Simulation summary

LuAu3Al7 (R-3c); DFT (r2SCAN); interband ε2 (3 eV) 22; interband ε2 (5 eV) 6.8
tetragonal AlPd$_{3}$Ca$_{2}$Si$_{4}$ (P-4m2); DFT (r2SCAN); unscreened plasma energy of free electrons 5.11 eV; least unscreened plasma energy over polarisations 3.86 eV; lowest plasmon 15.69 eV; plasmonic quality −ε1/ε2 at 633 nm 0.72; sunlight absorbed by an opaque piece 38 %; daylight through a 10 nm film 45 %